DFT results

With r2SCAN+rVV10, we obtain for the silver scandium aluminum selenide Ag2ScAlSe4 (#31) an average self-force constant of Ag of 50 N/m, an average self-force constant of Sc of 151 N/m, an average self-force constant of Al of 166 N/m and an average self-force constant of Se of 125 N/m.
With r2SCAN + SOC, we obtain for electrons in KTbS2 (R-3m) a thermoelectric power at 300 K and a carrier density of 1e+18 cm⁻³ of -535 μV/K, a thermoelectric power at 300 K and a carrier density of 1e+19 cm⁻³ of -339 μV/K, a thermoelectric power at 300 K and a carrier density of 1e+20 cm⁻³ of -156 μV/K and a thermoelectric power at 300 K and a carrier density of 1e+21 cm⁻³ of -43 μV/K.
With r²SCAN, we obtain for Na2Sb4O7 (#15) an average self-force constant of Na of 56 N/m, an average self-force constant of Sb of 315 N/m and an average self-force constant of O of 191 N/m.
Calculations on Fe2Ba3O5Te (#123) with r²SCAN yield an atomic volume of 17.9 Å3/atom.
With r²SCAN, we obtain for intermetallic YAuAl (#62) (remark: without LO-TO splitting) a highest optical phonon frequency at Γ of 303 cm⁻¹.
With r²SCAN, we obtain for zircon-type HoPO4 a vib. free energy (50 K) of 89 meV per atom, a vib. free energy (100 K) of 88 meV per atom, a vib. free energy (200 K) of 81 meV per atom, a vib. free energy (298 K) of 67 meV per atom, a vib. free energy (600 K) of -7 meV per atom and a vib. free energy (1000 K) of -156 meV per atom.
Calculations on the rubidium magnesium chloride RbMgCl3 (#194) with r2SCAN+rVV10 and r2SCAN yield a vibrational frequency with the highest IR intensity of 294 cm⁻¹, an integrated molar absorption coefficient of the strongest IR band of 450 km/mol, a total infrared absorption intensity of 953 km/mol and a largest ωLO among the polar modes of 355 cm⁻¹.
With r2SCAN+U, we obtain for the copper nickel oxide CuNi9O10 (#2) a highest phonon frequency ω_max of 571 cm⁻¹, an ωLO,max at Γ of 571 cm⁻¹, a centroid of the phonon DOS of 318 cm⁻¹, a Debye temperature ΘD based on the mean phonon frequency ⟨ω⟩ of 610 K, a maximum phonon gap of 0 cm⁻¹ and a zero-point vibrational energy (ZPVE) of 59.1 meV per atom.
Calculations on the yttrium palladium copper silicide YPdCuSi2 (#119) with r²SCAN yield an a-axis resistivity at 300 K of 14 μΩ·cm and a resistivity parallel to c at 300 K of 8.2 μΩ·cm.
With r²SCAN, we obtain for the rubidium palladium fluoride RbPdF3 (#221) a root-mean-square displacement of Rb along one axis at 298 K of 0.129 angstrom, a root-mean-square displacement of Pd along one axis at 298 K of 0.075 angstrom and a root-mean-square displacement of F along one axis at 298 K of 0.135 angstrom.
With r²SCAN, we obtain for the strontium magnesium phosphide SrMg2P2 (#164) a heat of formation of -1.16 eV per atom.
With r²SCAN, we obtain for BiO2 (I41/amd) (remark: has imaginary modes; may be too low, without LO-TO splitting) a highest phonon frequency ω_max of 494 cm⁻¹.
With HSE06 + SOC, we obtain for free carriers (electrons) in MgSiAsP (#9) a thermoelectric power at 900 K and a carrier density of 1e+18 cm⁻³ of -519 μV/K, a thermoelectric power at 900 K and a carrier density of 1e+19 cm⁻³ of -324 μV/K and a thermoelectric power at 900 K and a carrier density of 1e+20 cm⁻³ of -164 μV/K.
With r²SCAN, we obtain for the calcium molybdenum nitride Ca3MoN4 (#31) a hole polaron coupling constant (Froehlich alpha) of 3.20, a hole polaron binding energy of 220 meV, a polaron effective mass mp* (holes) of 8.0 m0 and a mean LO phonon frequency ωLO of 66 meV.
With HSE06 + SOC, we obtain for the magnesium mercury telluride MgHg3Te4 (#121) an intrinsic a-axis thermopower at 300 K of -697 μV/K, an intrinsic a-axis thermopower at 600 K of -337 μV/K, an intrinsic a-axis thermopower at 900 K of -220 μV/K, a Seebeck coefficient along c at zero doping and T = 300 K of -688 μV/K, a Seebeck coefficient along c at zero doping and T = 600 K of -331 μV/K and a Seebeck coefficient along c at zero doping and T = 900 K of -215 μV/K.
With r²SCAN, we obtain for the gallium aluminum oxide GaAl7O12 (#148) an axial thermal expansivity (1/a)(da/dT) at 300 K of 5.5 ppm/K, a coefficient of linear thermal expansion (CLTE) parallel to b at 300 K of 5.5 ppm/K and a linear thermal expansion coefficient along the c axis at 300 K of 6.3 ppm/K.
Calculations on free carriers (electrons) in In6TeO12 (#148) with HSE06 + SOC yield a thermoelectric power at 600 K and a carrier density of 1e+18 cm⁻³ of -393 μV/K, a thermoelectric power at 600 K and a carrier density of 1e+19 cm⁻³ of -204 μV/K and a thermoelectric power at 600 K and a carrier density of 1e+20 cm⁻³ of -65 μV/K.
Calculations on MgCaSrSbP (#36) (at T = 600 K) with r2SCAN+rVV10 yield a κph of 1.6 W/(m·K), a monoisotopic lattice thermal conductivity of 1.6 W/(m·K), a lattice thermal conductivity κL for 100 nm grains of 1.2 W/(m·K), a thermal diffusivity of the lattice of 1.1 mm²/s, a volumetric heat capacity at constant volume of 1.44 MJ/(m³ K) and an anharmonic phonon line width in % of frequency (heat-capacity-weighted average) of 3.0.
Calculations on ZnMnLa2As2O2 (#115) (at T = 600 K) with r²SCAN yield a lattice thermal conductivity along the a axis within a single 100 nm grain of 3.6 W/(m·K), a b-axis κph within one 100 nm crystallite of 3.6 W/(m·K) and a grain-interior phonon thermal conductivity parallel to c at 100 nm grain size of 1.1 W/(m·K).
Calculations on α-Zr (#194) (at T = 300 K) with r²SCAN yield a 50% thermal conductivity accumulation frequency of 110 cm⁻¹ and a 90% thermal conductivity accumulation frequency of 148 cm⁻¹.
With r²SCAN, we obtain for SmOCl (#129) a vib. free energy (50 K) of 45 meV per atom, a vib. free energy (100 K) of 42 meV per atom, a vib. free energy (200 K) of 27 meV per atom, a vib. free energy (298 K) of 3 meV per atom, a vib. free energy (600 K) of -111 meV per atom and a vib. free energy (1000 K) of -320 meV per atom.
Calculations on the strontium cobalt niobium oxide Sr3Co2NbO9 (#5) with r2SCAN+U (remark: without LO-TO splitting) yield a highest optical phonon frequency at Γ of 828 cm⁻¹.
With r2SCAN+U, we obtain for the zinc iron vanadium oxide ZnFeVO4 (#12) (remark: without LO-TO splitting) a highest optical phonon frequency at Γ of 672 cm⁻¹.
Calculations on the europium tin fluoride EuSnF7 (#4) with r2SCAN and HSE06 yield a C46 of 2.9 GPa.
Experimentally, Li2Si2O5 (Ccc2) has a refractive index of 1.558 (low-temperature form, at 589 nm, greatest principal value) and a refractive index of 1.55 (orthorhombic, at 589 nm, middle principal value). Calculations on Li2Si2O5 (#37) with r²SCAN yield a refractive index na (E ∥ a) of 1.548, a refractive index for light polarized along the b axis of 1.551 and a refractive index nc (E ∥ c) of 1.560.
Calculations on the magnesium mercury sulfide MgHgS2 (#156) with r²SCAN (remark: signs depend on the cell's orientation) yield an electronic contribution to the electro-optic coefficient r22 of 2.94 pm/V, an electronic contribution to the electro-optic coefficient r33 of 2.38 pm/V, an electronic contribution to the electro-optic coefficient r13 of 0.12 pm/V and an electronic contribution to the electro-optic coefficient r51 of 0.13 pm/V.
Calculations on NaI·2H2O (P-1) with r2SCAN and r2SCAN+rVV10 yield a largest ωLO among the polar modes of 3657 cm⁻¹.
With r2SCAN+U, we obtain for LaTiP2O8 (#5) a highest phonon frequency ω_max of 1191 cm⁻¹, an ωLO,max at Γ of 1185 cm⁻¹, a centroid of the phonon DOS of 478 cm⁻¹, a Debye temperature ΘD based on the mean phonon frequency ⟨ω⟩ of 918 K, a maximum phonon gap of 277 cm⁻¹ and a zero-point vibrational energy (ZPVE) of 89.0 meV per atom.
With r²SCAN, we obtain for trigonal YOF a vib. free energy (50 K) of 56 meV per atom, a vib. free energy (100 K) of 55 meV per atom, a vib. free energy (200 K) of 46 meV per atom, a vib. free energy (298 K) of 28 meV per atom, a vib. free energy (600 K) of -64 meV per atom and a vib. free energy (1000 K) of -242 meV per atom.
Calculations on free holes in Al2BaSi3O4N4 (#36) with HSE06 + SOC yield a thermoelectric power at 600 K and a carrier density of 1e+18 cm⁻³ of 741 μV/K, a thermoelectric power at 600 K and a carrier density of 1e+19 cm⁻³ of 542 μV/K, a thermoelectric power at 600 K and a carrier density of 1e+20 cm⁻³ of 344 μV/K and a thermoelectric power at 600 K and a carrier density of 1e+21 cm⁻³ of 150 μV/K.
Calculations on defect chalcopyrite Ga2ZnTe4 (#82) with r2SCAN+rVV10 yield an rms displacement of Zn along c at 298 K of 0.125 angstrom, a Zn RMS displacement ⊥ c at 298 K of 0.121 angstrom, an rms displacement of Ga along c at 298 K of 0.108 angstrom, a Ga RMS displacement ⊥ c at 298 K of 0.114 angstrom, an rms displacement of Te along c at 298 K of 0.107 angstrom and a Te RMS displacement ⊥ c at 298 K of 0.109 angstrom.
With r²SCAN, we obtain for the strontium gallium tantalum oxide Sr4GaTaO8 (#65) a root-mean-square displacement of Sr along one axis at 298 K of 0.083 angstrom, a root-mean-square displacement of Ga along one axis at 298 K of 0.061 angstrom, a root-mean-square displacement of Ta along one axis at 298 K of 0.055 angstrom and a root-mean-square displacement of O along one axis at 298 K of 0.092 angstrom.